First-principles data

compound, space group, case, theory, remark, result
zirconium-doped wurtzite AlN (6.25% of the cation sites) with 2.08% compensating cation vacancies, -, "stress-free, one quasi-random Al44Zr3N48 cell", LDA, -, open-circuit longitudinal sound velocity along the c axis 9.98 km s⁻¹
5-layer stack of BN in Ab Bc Ca Bc Ab stacking, -, "sites lettered from the bottom, anions in capitals", HSE06 on r²SCAN+rVV10 geometries, not checked against measurements, VBM at K relative to the vacuum level above -6.623 eV; wavefunction weight on layer 1 from the bottom at the valence band edge Ev 50 %; wavefunction weight on layer 2 from the bottom at the valence band edge Ev 0.00 %; wavefunction weight on layer 3 from the bottom at the valence band edge Ev 0.00 %; wavefunction weight on layer 4 from the bottom at the valence band edge Ev 0.00 %; wavefunction weight on layer 5 from the bottom at the valence band edge Ev 50 %
near-interface oxygen vacancy in a-HfO2/a-InGaZnO4, -, "1.5 Å into the amorphous HfO2 from interface 2, total charge 0, reaction: the O vacancy + H2 → 2 H on its cations", r²SCAN + transition-state theory with a kT/h prefactor, one path at one site in one model; not checked against measurements, base-10 logarithm of the reverse rate constant (s⁻¹) including zero-point energy at 125 °C 0.4; base-10 logarithm of the reverse rate constant (s⁻¹) including zero-point energy at 400 °C 5.7
the reaction Me-amd* + HI* → HMe-amd* + I* on Cu(111), -, "HMe-amd: N,N'-dimethylacetamidine, Me-amd: N,N'-dimethylacetamidinate", rev-vdW-DF2, not checked against measurements, ΔEr (each adsorbed species calculated separately) -1.62 eV
amorphous Si3N4 with surface densities of 4.3 NH2 and 4.3 NH per nm², -, "reaction [C5HF6O2]* + MoCl5 → Cl* + [C5HF6O2]MoCl4 at a full inhibitor layer of hexafluoroacetylacetone (enol) (bound by Hhfac + NH2* → C5HO2F6* + NH3; 1.7 per nm²), less one molecule per cell,, 1.16 nm² cell", HSE06-D3(BJ)//r²SCAN+rVV10, not checked against measurements; a higher saddle may lie on the way; its edge-sharing tetrahedra may be unusually reactive; one patch of a glass that a learned potential made; other bonds change too; the slab has a lower form, ETS − E(separated reactants) 0.80 eV; energy barrier with respect to the adsorbed state 2.26 eV
cubic BAs, F-43m, "Co on B's site, charge -1, 3 unpaired electrons, no free-carrier scattering", r²SCAN + T-matrix and Boltzmann transport, this method missed its lab check on dopants that give free carriers; leaves out scattering by the defect's spin or reorientation, "threshold defect concentration (10% decrease in lattice thermal conductivity κ_lat, 300 K) 4.9e+17 cm^-3; threshold defect concentration (50% decrease in lattice thermal conductivity κ_lat, 300 K) 5.6e+18 cm^-3"
gaseous SbCl2Br, -, name: bromodichloroantimony, ωB97M-V//ωB97X-D3(BJ), -, proportion of Sb 5p character in the extra electron's orbital in the optimised anion structure 75 %; proportion of Cl 3p character in the extra electron's orbital in the optimised anion structure 14 %; proportion of Br 4p character in the extra electron's orbital in the optimised anion structure 9 %; r.m.s. radius of the attached electron's orbital in the geometry-optimised anion 2.0 angstrom
bare Pt(111), -, "ethanol adsorbed, 1.07 nm² cell", transition-state theory on optB88-vdW//r²SCAN+rVV10, not checked against measurements; its electronic state is in doubt, "Arrhenius activation energy of molecular desorption at 250 °C 0.61 eV; log10[k_des,mol (s⁻¹)] at 150 °C 9.1; log10[k_des,mol (s⁻¹)] at 250 °C 10.5; log10[k_des,mol (s⁻¹)] at 350 °C 11.5; log10[k_des,mol (s⁻¹)] at 450 °C 12.1"
gas-phase dissociative electron attachment e⁻ + AsH2(tBu) → AsH(tBu)⁻ + H, -, -, B2GP-PLYP-D3(BJ)//ωB97X-D3(BJ), not checked against measurements, thermodynamic energy threshold E_thr at 0 K 2.00 eV
amorphous HfO2 with 6.7 OH per nm², -, "surface O atom (bonded to 2 H and Hf; accepting an H bond from O, donating 2 H bonds to O; 1.5 Å below the adsorbate-free surface's top heavy atom) beside reacted hexafluoroacetylacetone (enol) (split into C5HF6O2 (on Hf) and H (on O)), coverage 0.84 per nm²", r²SCAN ΔSCF on r²SCAN+rVV10 geometries, "its lab check passed, but had no case like this; one small patch, and a learned potential made the glass; other products may be lower", O 1s core-electron binding energy (CEBE) from the adsorbate-free substrate's vacuum level on a scale anchored to one measured line 537.67 eV; O 1s binding energy shift relative to the substrate peak 3.32 eV; ΔBE_initial(O 1s) vs. substrate peak 1.78 eV; final-state contribution to the O 1s core-level shift relative to the substrate peak 1.54 eV
"the aqueous conversion of [Fe(C2H2N3)(H2O)5]⁺ (octahedral, quintet, ligand bound by 1 ring N) to [Fe(C2H3N3)(OH)(H2O)4]⁺ (octahedral, quintet, ligand bound by 1 ring N, protonated at ring N)", -, "balanced by liquid water; ligand, in any protonation state: 1,2,4-triazole", ωB97M-V/SMD//B3LYP-D4 with 12 explicit outer waters and a learned potential's vibrations, not checked against measurements; unsure by about 10 kJ/mol, standard Gibbs energy difference (products − reactants) at 25 °C 12.0 kJ mol⁻¹
"clean, distorted cubic TaN(100) surface", -, "surface N atom (bonded to 4 Ta, and to Al of the adsorbate; 0.3 Å above the adsorbate-free surface's top heavy atom) beside intact adsorbed AlCl3, coverage 0.65 per nm²", r²SCAN ΔSCF on r²SCAN+rVV10 geometries, "its lab check passed, but had no case like this; the thin slab distorts; the surface is metastable, as it has a lower form; the slab is probably too thin, so it may be 0.4 eV off", "N 1s binding energy (referenced to the Fermi level, calibrated to one measured line) 397.71 eV; N 1s binding energy shift relative to the substrate peak -0.71 eV; ΔBE_initial(N 1s) vs. substrate peak -0.92 eV; final-state contribution to the N 1s core-level shift relative to the substrate peak 0.21 eV"
amorphous GaZnO_x (Ga/Zn = 2/1), -, "O atom (neighbours Ga at 1.89 Å (which has 3 O), Ga at 1.89 Å (4 O), Ga at 1.89 Å (3 O); 2.65 Å from the defect) at an O vacancy holding one H (charge 0; as H on metal; the missing O was bonded to 2 Ga and 1 Zn; nearest metals Zn at 1.9 Å, Ga at 2.0 Å, Ga at 2.5 Å, Ga at 2.7 Å and Ga at 3.2 Å)", r2SCAN, not checked against measurements; a learned potential made the glass; this form is never the stable one in HSE06, isotropic ¹⁷O hyperfine constant a_iso -74.0 MHz; principal ¹⁷O HFCC (smallest in magnitude) -56.0 MHz; principal value of A(¹⁷O) with the second-largest magnitude -57.0 MHz; ¹⁷O hyperfine tensor eigenvalue of greatest magnitude -108 MHz
V_O-2H complex in a-GaZnO with Ga:Zn = 1:2, -, mean over sites, DD-PBE0 + transition-state theory with r²SCAN prefactors, a learned potential made the glass; not checked against measurements, log10 of the lowest-barrier reaction rate (per second) from two H on metals to H2 at 100 °C in charge state 0 -8.0; log10 of the lowest-barrier reaction rate (per second) from two H on metals to H2 at 250 °C in charge state 0 -1.9; log10 of the lowest-barrier reaction rate (per second) from two H on metals to H2 at 400 °C in charge state 0 1.4
CaAu2, "Imma, #74", "r2SCAN structure, axes a < b < c", r²SCAN + Boltzmann transport with a constant mean free path, this method missed its lab check, "ordinary Hall coefficient for B ∥ a and ωcτ ≪ 1 at 295 K (RH < 0 for electrons) -5.63 ×10⁻¹⁰ m³/C; low-field Hall coefficient R0 for H ∥ b at T = 295 K -2.34 ×10⁻¹⁰ m³/C; low-field ordinary Hall coeff. (295 K, B ∥ c, n-type negative) -3.51 ×10⁻¹⁰ m³/C; ordinary Hall coefficient R0 in the weak-field limit at 295 K, averaged over directions (negative for electron-like carriers) -3.83 ×10⁻¹⁰ m³/C"
"Co(CO)3(NO) adsorbate on a bare germanium (100) substrate, p(2×2) buckled-dimer surface", -, "coverage 0.78 per nm², intact", RPBE-D3//r²SCAN+rVV10, the same calculation in r2SCAN+rVV10 missed its lab check, "adsorption energy, defined as E(adsorbate/surface) − E(surface) − E(free adsorbate) -0.59 eV"
GeSi3, "P-4m2, #115", "N in an interstitial position (N(i)), an ordered alloy", HSE06, a lower state may be missing; this method missed its lab check, "maximum stable charge state, q_max 1 e; lowest thermodynamically stable charge state -1 e"
gaseous WOF2, -, 10 Pa in 100 Pa of N2, unimolecular rate theory on CCSD(T)//PBE0-D3(BJ), "the same calculation in ωB97M-V missed its lab check on main-group rates; the fastest channel needs a change of spin, so may be far slower", "lg(k_upper / s⁻¹) at 100 °C, one-step unimolecular decomposition, sum over channels -67.1; lg(k_upper / s⁻¹) at 200 °C, one-step unimolecular decomposition, sum over channels -50.1; lg(k_upper / s⁻¹) at 300 °C, one-step unimolecular decomposition, sum over channels -39.1; lg(k_upper / s⁻¹) at 400 °C, one-step unimolecular decomposition, sum over channels -31.5"
BaTiO3 perovskite with 1 Ca on Ti sites and 1 oxygen vacancy per 8 f.u., -, "lowest arrangement found, stress-free, space group P1, pseudocubic axes a ≤ b ≤ c", r²SCAN+rVV10, "this method missed its lab check; a lower form of the perovskite cell exists; functionals give different space groups; the cell is polar, so this may be a frozen ferroelectric's response", soft-mode frequency ωs in the a direction 52 cm^-1; frequency of the soft mode polarized along b 152 cm^-1; frequency of the c-polarised soft phonon 164 cm^-1; soft-mode fraction of the ionic dielectric constant along a 0.35; Δε_soft/ε_ion along b 0.13; soft-mode share of the c-axis lattice permittivity 0.16
amorphous Al2O3 with 7.2 OH per nm², -, "reaction Hthd → thd* + H* (by O-H scission; Hthd = 2,2,6,6-tetramethyl-3,5-heptanedione (enol)), 2.22 nm² cell", rev-vdW-DF2//r²SCAN+rVV10, not checked against measurements; one patch of a glass that a learned potential made; the slab has a lower form, energy change of reaction from isolated reactants to adsorbed products -0.44 eV
aqueous species Fe(C6H4N3)(H2O)5⁺, -, "octahedral, quintet, ligand bound by 1 ring N; ligand, in any protonation state: benzotriazole", ωB97M-V/SMD//B3LYP-D4 with no outer waters, -, IAO charge on Fe 1.43 e; intrinsic atomic orbital charge on the benzotriazole ligand -0.74 e; average net charge per water ligand from IAO population analysis 0.06 e; max q_IAO(H) 0.437 e; integrated spin density on Fe 3.79
gaseous InCl2(NMe2), -, name: dichloro(dimethylamido)indium, ωB97M-V without VV10//ωB97X-D3(BJ), not checked against measurements, isotropic static electronic polarizability 14.6 Å³
4H-SiC, "P63mc, #186", "F–N defect pair (FC–NC), 4H polytype, charge -1, spin 1/2, on the hexagonal site of C and the quasi-cubic site of C, about C1 symmetry, nucleus: C with 4 Si at 1.85 to 1.92 Å, 3.68 Å from the atom with the most spin", DD-PBE0 on HSE06 geometries, -, isotropic ¹³C hyperfine coupling constant 19.5 MHz; dipolar ¹³C hyperfine coupling constant T (A∥ = a_iso + 2T) 2.09 MHz; N↑ − N↓ in the atom's Voronoi cell 0.023 electrons
reaction ClNO2(g) + e⁻ → NO2⁻(g) + Cl(g), -, -, r²SCAN-D4//ωB97X-D3(BJ), not checked against measurements, thermodynamic energy threshold E_thr at 0 K -0.34 eV